Calculated properties

Q: What does rVV10 give for XeF₂ (I4/mmm) (pressure: 4 GPa)?
A: The cell volume per atom is 18 Å3/atom.